DFT results

CaMn3O6 (R3); GGA-PBEsol (remark: without LO-TO splitting); maximum zone-center phonon frequency (no LO-TO splitting): 632 1/cm
YZr2Ni (P4mm); MACE-MPA-0 (machine-learned potential); elastic stiffness constant C44: 31.01 GPa; Poisson's ratio (Hill): 0.310; isotropic aggregate V_P: 4.459 km s⁻¹; speed of sound (shear waves, polycrystal): 2.341 km s⁻¹; Θ_D (elastic): 279.7 K
SeO2 (C2/c); rVV10; calculated minimum direct energy gap: 3.067 eV
ordered LiMg0.5Zn0.5Bi (P-4m2); GGA-PBEsol; Voigt–Reuss–Hill shear modulus: 20.63 GPa; isotropic Young's modulus in the Voigt–Reuss–Hill (VRH) scheme: 52.02 GPa; elastic stiffness constant C11: 66.08 GPa; elastic stiffness constant C12: 17.35 GPa; elastic stiffness constant C13: 25.18 GPa; elastic stiffness constant C33: 58.80 GPa
Ti4AuIn3 (P4/mmm); SevenNet-l3i5 (machine-learned potential) (remark: without LO-TO splitting); maximum zone-center phonon frequency (no LO-TO splitting): 221 1/cm
Zr2Se (P-3m1), same cell size and shape as Zr2S; DFT-LDA; density of states within about 0.2 eV of the Fermi energy: 0.469 states/eV per atom; Fermi velocity averaged over the Fermi surface: 3.758 10⁵ m/s
CuTlTe2 (I-42d), -1.5% biaxial strain in the (001) plane; r²SCAN+SOC; density of states within about 0.2 eV of the Fermi energy: 0.080 states/eV per atom; strain energy: 2.447 meV per atom; mean in-plane stress (negative in compression): -0.826 GPa
Sr2AuO2Cl (R-3m); vdW-DF2; volume per atom: 23.7 Å^3/atom
ordered Ba0.25Ca0.75Se (Cmmm); DSH; calculated minimum direct energy gap: 3.508 eV
Na3Ba2CaP2As (Amm2); r2SCAN meta-GGA (remark: without LO-TO splitting); maximum zone-center phonon frequency (no LO-TO splitting): 228 1/cm
HfNi2Cu3 (Cmmm); vdW-DF2; volume per atom: 14.4 Å^3/atom
TiAgZnGa (Pmmm); GGA-PBEsol; density of states within about 0.2 eV of the Fermi energy: 0.631 states/eV per atom; Fermi velocity averaged over the Fermi surface: 4.015 10⁵ m/s; Voigt–Reuss–Hill shear modulus: 43.63 GPa; isotropic Young's modulus in the Voigt–Reuss–Hill (VRH) scheme: 116.7 GPa; Drude plasma energy ħω_p averaged over directions: 4.490 eV; orientation-averaged ρλ product: 11.69 10⁻¹⁶ Ω m²
ordered Lu2Hf0.5Zr0.5N3 (C2/m); HSE06 hybrid DFT; formation enthalpy: -1.89 eV atom⁻¹
SrPdAg4 (P-6m2); HSE06 hybrid DFT; elastic stiffness constant C33: 138.7 GPa; elastic stiffness constant C44: 28.87 GPa; Poisson's ratio (Hill): 0.304; isotropic aggregate V_P: 3.701 km s⁻¹; speed of sound (shear waves, polycrystal): 1.965 km s⁻¹; Θ_D (elastic): 235.5 K
Tl2SnPbTe3 (Cm); TASK; calculated E_gap: 1.36 eV
Na2SnZrS4 (P2/m); HSE06 hybrid DFT; volume per atom: 22.1 Å^3/atom
magnesium metavanadate (C2/m); r2SCAN meta-GGA (remark: doubtful: this method may have relaxed the cell to another structure than the given one); lowest q = 0 optical phonon frequency ν_opt (minus sign if imaginary): 107.0 1/cm; average high-frequency dielectric constant: 3.885
LiAuO2 (Cmcm); r2SCAN meta-GGA; electron effective mass: 0.88 m_e
Mg4ZnO5 (R-3m); r2SCAN meta-GGA; unit cell dimension a: 2.984 Å; unit-cell edge length c: 36.49 Å; density ρ: 4.295 g/cm3; average nearest-neighbor distance: 2.103 Å
Cu2HgBrCl2I (P1); GFN1-xTB (tight binding) (remark: without LO-TO splitting); maximum zone-center phonon frequency (no LO-TO splitting): 244 1/cm
nickel trialuminide (P-1); PET-OMat-S (machine-learned potential); volume per atom: 14.1 Å^3/atom
chalcopyrite-type zinc silicon diphosphide, at 2.5 gigapascals; r2SCAN meta-GGA; volume per atom: 18.4 Å^3/atom
SrPbTeO6 (P312); r²SCAN0; calculated E_gap: 4.39 eV
HfZrSn2Se8 (I-4m2); HSE06 hybrid DFT; formation enthalpy: -0.76 eV atom⁻¹
Be2GeTiP4 (I-4); GAM; calculated minimum direct energy gap: 1.081 eV
BaLaS2F (P4/nmm); HISS+SOC; volume per atom: 26.0 Å^3/atom
Ti2NbMo3N6 (R3); HSE06 hybrid DFT (remark: doubtful: it includes the strain energy of another functional's geometry); formation enthalpy: -0.93 eV atom⁻¹
NbWAlCu (Pmm2), same cell size and shape as NbWIrCu; DFT-LDA; density of states within about 0.2 eV of the Fermi energy: 0.700 states/eV per atom; Fermi velocity averaged over the Fermi surface: 3.010 10⁵ m/s
BaHSI (P63mc); r2SCAN meta-GGA (remark: doubtful); hole effective mass (harmonic mean over directions): 2.730 m_e
RuPtCuAl3 (Amm2); BEEF-vdW; volume per atom: 14.3 Å^3/atom
Ta2CrRh9 (P-3m1); r2SCAN meta-GGA (remark: without LO-TO splitting); maximum zone-center phonon frequency (no LO-TO splitting): 254 1/cm
ordered FeSi0.75Ge0.25 (Im-3m); TPSS; volume per atom: 10.6 Å^3/atom